## Bi₇Ti₁₆SbO₄₄ in P1, triclinic
r²SCANh results
calculated band-gap energy: 3.4 eV